formula  system  method  remark  result
splitting of CH2NC* into co-products CH2* and CN* on the (110) face of molybdenum  -  RPBE//rev-vdW-DF2  not checked against measurements  reaction energy for separately adsorbed reactants and products -1.15 eV
reaction Ru(Cp)* + H* → Ru* + CpH* on Ru(10-11)  -  rev-vdW-DF2  this method puts whole depositions too far uphill  reaction energy for separately adsorbed reactants and products 0.45 eV
splitting of CF3C(O)CC(CF3)O* into co-products CC(CF3)O* and CF3CO* on the (111) face of rhodium  -  r²SCAN+rVV10//rev-vdW-DF2  not checked against measurements; the slab's lower magnetic state isn't used  reaction energy for separately adsorbed reactants and products -0.39 eV
amorphous HfO2 film surface with an areal OH density of 6.7/nm²  reaction HfCp(OMe)3 → Hf(C5H5)(OMe)2* + OMe* (HfCp(OMe)3 = (cyclopentadienyl)trimethoxohafnium), in-plane cell area 1.19 nm²  r²SCAN+rVV10  not checked against measurements; one patch of a glass that a learned potential made  reaction energy with the products still adsorbed, referenced to the separated reactants -2.40 eV